First-principles data

Q: What does RPBE give for the (001) surface plane of yttrium ruthenium phosphide (YRu2P2) [I4/mmm]?
A: The E_ads(N) from RPBE is -0.85 eV.

Task: estimate the r2SCAN result for 10^16.7 cm⁻³ Be-doped GaP from growth at 1000 °C and anion share 0.4 (remark: an upper limit).
Answer: compensating charge density (log10 of the value in cm⁻³) 12

Q: What does r2SCAN give for MnCoAl4 intermetallic [F222]?
A: The largest atomic magnetic moment is 0.84 μB and the saturation magnetization is 0.00 T.

Task: estimate the PBE result for the (001) surface of Ir2SiB2 [I4/mmm].
Answer: surface energy γ 1.2 J m-2

Task: estimate the band alignment (HSE06, as a correction to r2SCAN+rVV10) result for the (100) surface plane of GeO (germanous oxide) [Pnma] (against: water).
Answer: CBM energy above the H⁺/H₂ level at pH 7 (HSE06) 0.78 eV, OER driving force of photogenerated holes at pH 7 from HSE06 -0.08 eV and limiting driving force for water splitting at pH 7 (HSE06) -0.08 eV

Q: What does band alignment in G0W0 (on r2SCAN's bands) give for the (001) surface of PbIF [P4/nmm]?
A: The IP (G0W0, most stable surface) is 7.67 eV and the EA (G0W0) is 4.26 eV.

Q: What does r2SCAN+rVV10 give for F4LaO2Ta [P21/m]?
A: The crystal density is 6.44 g/cm^3, the energy above the convex hull of competing phases is 54 meV atom⁻¹ and the cohesive energy of the solid is 6.59 eV/atom.

Q: What does r2SCAN+rVV10 give for spinel Lu2MgSe4?
A: The enthalpy of formation is -1.9 eV/atom.

Q: What does r2SCAN+rVV10 give for tantalum mercury carbide (Ta2HgC) [P63/mmc]?
A: The net spin moment is 0.0 μ_B/atom.

Task: estimate the PBEsol result for CdS on +2.5%-strained GaAs (anion first, with Ga–Se pairs).
Answer: absolute strain in the barrier layer 0.386 %

Q: What does r2SCAN give for RbVO2(IO3)2 [P-1]?
A: The enthalpy of formation is -1.2 eV/atom.

Task: estimate the r2SCAN result for GaInP2 on +0%-strained Ga4PAs3 (cation first) (remark: positive if it keeps its carrier in the second material).
Answer: valence-band lineup 0.169 eV and CBO 0.0365 eV